r2SCAN meta-GGA run on La5Al2As (space group I4/mcm, no. 140) finished: nearest neighbours (Al–Al) = 2.89 Å, nearest neighbours (La–La) = 3.10 Å, nearest neighbours (La–As) = 3.20 Å